First-principles data

crystal, space group, functional, volume [Å³ per atom]
Sr2Si3O8, "C2/m, No. 12", DFT (r2SCAN), 11.3